First-principles data

HfSnO₄ (P2₁/m, No. 11), neutral point defect Vac_Hf, 24-atom simulation cell, with respect to the elemental phases
functional: optB88-vdW
remark: doubtful: it includes the strain energy of another functional's geometry
defect formation enthalpy ΔHf: 16.90 eV

Bi2Sb2Se3TeS2 (Cm)
functional: PBE+D3(BJ)
Te–neighbour distance averaged over the 3 closest atoms: 3.067 angstrom
S–neighbour distance averaged over the 3 closest atoms: 2.856 angstrom

ordered GaTa₀.₅Nb₀.₅O₄ (I4̄2d, No. 122)
functional: MACE-MPA-0 (machine-learned potential)
cell volume per atom: 12.6 Å3/atom

MgNi₂O₄ (I4₁/a, No. 88), point defect Ga_Mg, sublattice concentration 1/4
functional: DFT-PBE
lattice parameter along the a axis: 5.822 angstrom
c-axis lattice parameter: 8.414 angstrom
average distance from the impurity site to the 4 nearest atoms: 1.896 angstrom
ΔV/V (per-atom volumes): -0.201 %